DFT results

Within hybrid DFT (HSE06), AsCs2F5(100) surface (I4mm) (13.2 Å thick film) is found to have a computed lowest direct band-gap energy E_dir of 5.958 eV.

Within DFT (r2SCAN), Si substituting for As (SiAs) in As2CaRb2Sr (P-4m2) (1-in-8 replacement) (remark: doubtful: differences from other cells or methods may come from unequal k-meshes, smearings or other settings) is found to have a largest atomic spin magnetic moment of 0.479 Bohr magnetons.

Al4Se3S2 (C2/m) was studied in hybrid DFT (HSE06) (remark: doubtful: it includes the strain energy of another functional's geometry), where its ΔHf equals -0.79 eV per atom.

Within DFT (r2SCAN), Pd4Pt5(001) surface (Immm) (11.7 Å thick film) is found to have a surface energy γ of 1.95 J m⁻².

Hf2N6NbSc3(010) surface (C2/m) (14.1 Å thick film) was studied in DFT (PBEsol), where its vacuum work function equals 2.89 eV.

As2PdY (P4/nmm) was studied in DFT (r2SCAN), where its a-axis length equals 4.035 angstrom, its cell length c equals 9.643 angstrom, its volumetric mass density equals 7.300 g cm⁻³, its mean distance to the closest neighbouring atom equals 2.750 angstrom and its shortest nearest-neighbor distance equals 2.564 angstrom.

Within HSE06+D3, AsS4Y (P-1) is found to have a computed lowest direct band-gap energy E_dir of 2.657 eV.

Br2HK(11-20) surface (P63/mmc) (5.1 Å thick film) was studied in DFT (PBEsol), where its electron affinity (EA) equals 2.17 eV.

Within DFT (PBEsol), Sc2Cu10Ga13Si (Cm) is found to have a density of states N(E) averaged over approximately EF ± 0.4 eV of 0.266 states/eV per atom.

Ga substituting for Al in ScZrNi4Al2 (P-6m2) (25% Ga) was studied in hybrid DFT (HSE06), where its density of states N(E) averaged over approximately EF ± 0.4 eV equals 0.470 states/eV per atom.

Ba2Ga4Pt5 (Fmmm) was studied in r²SCAN+SOC, where its density of states N(E) averaged over approximately EF ± 0.4 eV equals 0.368 states/eV per atom.

Within optPBE-vdW, Al3V2 (C2/m) is found to have an isotropic shear modulus μ (Hill approximation) of 82.13 GPa, a Young's modulus (Voigt–Reuss–Hill average) of 202.1 GPa and a Poisson's ratio νH in the Hill approximation of 0.230.

Within PET-OMat-S (machine-learned potential), CdC4N2H4Cl2(100) surface (C2/m) (17.3 Å thick film) is found to have a surface energy γ of 0.06 J m⁻².

Al4Co2Ir(0001) surface (R-3m) (19.4 Å thick film) was studied in DFT (r2SCAN), where its mean distance to the closest neighbouring atom equals 2.434 angstrom, its slab thickness d between the centres of the outermost atoms equals 17.91 angstrom and its shortest nearest-neighbor distance equals 2.377 angstrom.

A 2D sheet of AlCl3 (R-3) (N = 3 layers) was studied in HSE06+D3, where its conduction-band effective mass equals 1.31 m_e.

Within hybrid DFT (HSE06), a (101) slab of GaHf2Ni2 (~12 Å thick, indexed on the ordered crystal's axes, outermost Ni replaced by Fe) is found to have a vacuum work function of 3.47 eV.